First-principles data

Within hybrid DFT (HSE06), Zr_Hf-La_Hf in monoclinic hafnium dioxide (charge 0, spin 1/2, about C1 symmetry, nucleus: O with 1 O at 2.09 Å and 4 Hf at 2.19 to 2.46 Å, 2.09 Å from the atom with the most spin) is found to have an isotropic ¹⁷O hyperfine constant A_iso of -75.9 MHz, an electron–nuclear dipolar coupling constant T for ¹⁷O (A∥ = A_iso + 2T) of -73.3 MHz, an oxygen-17 quadrupole coupling constant (QCC) of -7.10 MHz, an electric field gradient asymmetry parameter of 0.06, a net unpaired spin inside the atomic Voronoi polyhedron of 0.450 electrons and a s-projected spin magnetization within the atom's PAW sphere of 0.012 electrons.

Si_Al-Si_Al in α-aluminium oxide (charge +1, spin 1/2, about C1 symmetry, nucleus: O with 1 Si at 1.73 Å and 3 Al at 1.89 to 2.10 Å, 1.73 Å from the atom with the most spin) was studied in DD-PBE0 on HSE06 geometries (remark: this charge is never the stable one), where its isotropic ¹⁷O hyperfine constant A_iso equals -112 MHz, its electron–nuclear dipolar coupling constant T for ¹⁷O (A∥ = A_iso + 2T) equals -9.38 MHz and its net unpaired spin inside the atomic Voronoi polyhedron equals 0.063 electrons.

Y_Zr-Nb_Zr in monoclinic zirconium oxide in P2₁/c (charge -1, spin 1/2, about C1 symmetry, nucleus: O with 1 Zr at 2.01 Å, 1 Nb at 2.03 Å and 1 Y at 2.29 Å, 2.03 Å from the atom with the most spin) was studied in hybrid DFT (HSE06), where its isotropic ¹⁷O hyperfine constant A_iso equals 3.63 MHz, its electron–nuclear dipolar coupling constant T for ¹⁷O (A∥ = A_iso + 2T) equals -4.14 MHz, its oxygen-17 quadrupole coupling constant (QCC) equals -1.82 MHz, its electric field gradient asymmetry parameter equals 0.81, its net unpaired spin inside the atomic Voronoi polyhedron equals 0.035 electrons and its p-orbital spin population in the atom's PAW sphere equals 0.006 electrons.